Computed values

We ran r2SCAN on a self-trapped hole in Ca$_{2}$SiB$_{2}$O$_{7}$ (space group #113) and found that its polaron self-trapping energy is 1.10 eV, its trap level above the valence band edge is 2.69 eV and its strain energy of the distorted lattice is 1.59 eV.

When a self-trapped hole in Ga$_{3}$InN$_{4}$ (space group #8) is calculated with r2SCAN (remark: no self-trapped carrier was found), the polaron self-trapping energy is 0.00 eV.

When a self-trapped electron in Hg$_{2}$P$_{2}$Se$_{6}$ (space group #15) is calculated with r²SCAN+rVV10 (remark: no self-trapped carrier was found), the polaron self-trapping energy is 0.00 eV.

We ran r2SCAN on a self-trapped hole in elpasolite ScNaCs$_{2}$F$_{6}$ and found that its polaron self-trapping energy is 1.57 eV, its trap level above the valence band edge is 4.28 eV and its strain energy of the distorted lattice is 2.71 eV.

We ran r²SCAN+rVV10 on a self-trapped hole in Cs2O2 (space group Immm) and found that its polaron self-trapping energy is 0.45 eV, its trap level above the valence band edge is 1.33 eV, its strain energy of the distorted lattice is 0.88 eV and its hopping energy barrier E$_{hop}$ is 0.25 eV.

When a self-trapped hole in Nb2MoO8 (space group P1) is calculated with r2SCAN, the polaron self-trapping energy is 0.41 eV, the trap level above the valence band edge is 1.47 eV, the strain energy of the distorted lattice is 1.06 eV and the hopping energy barrier E$_{hop}$ is 0.23 eV.

When a self-trapped electron in Li$_{3}$BO$_{3}$ (space group #14) is calculated with r2SCAN, the polaron self-trapping energy is 1.02 eV, the energy level below the conduction band minimum is 3.55 eV, the strain energy of the distorted lattice is 2.53 eV and the hopping energy barrier E$_{hop}$ is 0.89 eV.

We ran r2SCAN on a self-trapped electron in In$_{4}$Bi$_{3}$S$_{10}$ (space group #2) (remark: no self-trapped carrier was found) and found that its polaron self-trapping energy is 0.00 eV.